DFT results

formula & symmetry & theory & remark & mean electron effective mass [m_e] \\
\hline
HgSnS & Pmn2_1 & r2SCAN meta-GGA & - & 0.35 \\
NaSnCl3 & R3c & r2SCAN meta-GGA & - & 1.11 \\
RbAlCl6 & P1 & r2SCAN meta-GGA & doubtful & 3.72 \\
InGa5As6 & P3m1 & TASK & - & 0.06 \\
AsSeBr & P2_1/m & rVV10 & - & 0.22 \\
Sr3La2O6 & I4/mmm & TASK & - & 0.49 \\
KLi2BiS4 & I-42m & r2SCAN meta-GGA & - & 0.65 \\
Hg2Zn2Se3Te & Pm & mBJ & - & 0.10 \\
Ga4BAs5 & I-4m2 & MGGAC & - & 0.25 \\
Mg2HgZn3Te6 & P3m1 & HSEsol & - & 0.11 \\
LiAsCO & Cmcm & DFT-LDA & - & 0.85 \\
SrSF6 & C2/m & HSE06 hybrid DFT & - & 1.23 \\
KInO2 & P6_3/mmc & HLE16 & - & 0.46 \\
BaSrCa2I8 & Immm & DFT (PBEsol) & - & 0.55 \\
BaMgO2 & Cmcm & TASK & - & 0.56 \\
CuYTe2 & R3m & rVV10 & doubtful: the gap is so narrow that the bands may be inverted & 1.02 \\
Cs3Sc2AlSb3H3 & R3 & HISS+SOC & - & 0.96 \\
Al2TeS & C2/m & r²SCAN+D3(BJ) & - & 0.45 \\
CsNa4H5 & C2/m & SOGGA & - & 0.71 \\
BaGa2PbO6 & R-3 & r²SCAN+rVV10 & - & 0.39 \\
Cs2Rb2OBr2 & I4/mmm & r²SCAN+D3(BJ)-ATM & - & 0.40 \\
In3AsS3 & Cm & r2SCAN meta-GGA & - & 0.14 \\
Cu2HgGeS3Te & Cm & HSE12s & - & 0.14 \\
Zn5S2Se2Te & R3m & r2SCAN meta-GGA & - & 0.16 \\
Ba2HfS2Se2 & I4/mmm & DFT (PBEsol) & doubtful & 0.24 \\
YAgSSe & P2_1 & r2SCAN meta-GGA & - & 0.43 \\
LuSbO4 & P2/c & AM05 & - & 0.37 \\
Sb2Ga2S5Se & C2 & r2SCAN meta-GGA & doubtful & 0.62 \\
CdTiSO6 & P312 & DFT (PBEsol) & - & 0.55 \\
KRbGa2Te4 & I422 & SCAN+rVV10 & - & 0.29 \\
Al4PAs2Sb & P-42m & DFT (PBEsol) & - & 0.18 \\
Ba2CN2BrI & Cm & DFT (PBEsol) & doubtful & 0.43 \\